First-principles data

| Formula | Symmetry | Case | Theory | Result |
|---|---|---|---|---|
| ordered Mg0.8Zn0.2Se | Cmc2_1 | temperature: 900, bands: hse06, carriers: holes, doping: 19 | AMSET without the carriers' screening of phonons (r²SCAN's bands fitted to HSE06's, with spin-orbit coupling) | S (AMSET, p = 10¹⁹ cm⁻³, T = 900 K) 500 uV/K; AMSET power factor S²σ at optimal hole doping at 900 K 4.3 μW/(cm K²); (S²σ)_max for hole doping along the highest-PF axis (AMSET, T = 900 K) 6.6 μW/(cm K²); p-type power factor anisotropy at 900 K (AMSET, best-axis peak over worst-axis value at the same doping) 3.5; dimensionless figure of merit at 900 K, optimized over hole concentration, for an assumed phonon thermal conductivity 0.33 |
| monoclinic ZnAs2 | - | - | AMSET without the carriers' screening of phonons (r²SCAN's bands fitted to HSE06's, with spin-orbit coupling) | S (AMSET, p = 10¹⁹ cm⁻³, T = 900 K) 405 uV/K; intrinsic hole–polar-phonon scattering rate at 900 K 49.0 per ps; fraction of hole scattering due to polar phonons in the pure crystal at 900 K 71 %; AMSET electrical conductivity at 900 K for a hole concentration of 10¹⁹ cm⁻³ 75 S/cm |